Computed values

| formula | symmetry | case | theory | remark | result |
|---|---|---|---|---|---|
| RhPt2Sn4 | R-3m | (10-11) surface, 7.2 Å film | HSE06 | - | density of states within about 0.2 eV of the Fermi energy 0.362 states/eV per atom |
| (11-20)-oriented Sc4Pd2AuIn surface | R-3m, rhombohedral | slab thickness = 11.8 Å | GGA-PBEsol | - | density of states within about 0.2 eV of the Fermi energy 0.771 states/eV per atom |
| (0001)-oriented PdCu3Ga3 surface | P63/m, hexagonal | slab thickness = 10.4 Å | rev-vdW-DF2 | - | density of states within about 0.2 eV of the Fermi energy 0.396 states/eV per atom |
| Mn2Fe3Co2 | - | film, in (110) orientation,, film thickness ~11 Å, plane indexed on the ordered lattice | GGA-PBEsol | - | density of states within about 0.2 eV of the Fermi energy 1.363 states/eV per atom; spin polarization near EF -2.27 %; maximum local spin moment 2.520 Bohr magnetons |
| CoRh2Te4 | - | film, in (001) orientation,, ~12 Å thick, indexed on the ordered crystal's axes, outermost Te replaced by Se | HSE06 | - | density of states within about 0.2 eV of the Fermi energy 0.392 states/eV per atom |
| (100)-oriented LaPdSb2 surface | P4/nmm, tetragonal | slab thickness = 6.7 Å | GGA-PBEsol | - | density of states within about 0.2 eV of the Fermi energy 0.778 states/eV per atom |
| (001)-oriented TaNb2 surface | I4/mmm, tetragonal | slab thickness = 14.8 Å | GGA-PBEsol | - | density of states within about 0.2 eV of the Fermi energy 1.101 states/eV per atom |
| Pd2B | Pnnm, orthorhombic | - | LDA | - | density of states within about 0.2 eV of the Fermi energy 0.283 states/eV per atom |
| SrAu2Al2 | I4/mmm | (100) surface, 4.3 Å film | rev-vdW-DF2 | - | density of states within about 0.2 eV of the Fermi energy 0.851 states/eV per atom |
| SrPdIn | P-62m, hexagonal | - | HSE06 | doubtful | density of states within about 0.2 eV of the Fermi energy 0.442 states/eV per atom |
| (100)-oriented Ba3Pd2Ga2 surface | Immm, orthorhombic | slab thickness = 8.7 Å | GGA-PBEsol | - | density of states within about 0.2 eV of the Fermi energy 0.733 states/eV per atom |
| (110)-oriented YbGa surface | Pm-3m, cubic | slab thickness = 10.0 Å | GGA-PBEsol | doubtful: two programs disagree under PBEsol | density of states within about 0.2 eV of the Fermi energy 0.625 states/eV per atom |
| LaRhNiSnAs | P4/nmm | (100) surface, 8.6 Å film | GGA-PBEsol | - | density of states within about 0.2 eV of the Fermi energy 0.756 states/eV per atom |
| (100)-oriented Hf2PtGa2 surface | C2/m, monoclinic | slab thickness = 9.0 Å | SG4 | - | density of states within about 0.2 eV of the Fermi energy 0.751 states/eV per atom |
| (010)-oriented Ti3Ru surface | Immm, orthorhombic | slab thickness = 6.7 Å | GGA-PBEsol | - | density of states within about 0.2 eV of the Fermi energy 1.436 states/eV per atom |
| Cs2LiFeCl6 | - | (110) film, about 14 Å thick, with I for the outermost Cl | r²SCAN | - | density of states within about 0.2 eV of the Fermi energy 0.330 states/eV per atom; spin polarization near EF -85.41 %; maximum local spin moment 3.954 Bohr magnetons |